Simulation summary

1. gas-phase reaction GaCl2(NMe2) → GaCl2 + NMe2: ωB97M(2)//PBE0-D3(BJ) (remark: not checked against measurements) BDE_298 320.4 kJ mol⁻¹
2. gas-phase reaction Fe(triaz)3 → Fe(triaz)2 + triaz, triaz: 1,3-diisopropyltriazenido: ωB97M(2)//PBE0-D3(BJ) (remark: not checked against measurements; the functionals disagree widely; far from the other functionals; a ground state's spin is unsure) BDE_298 272.0 kJ mol⁻¹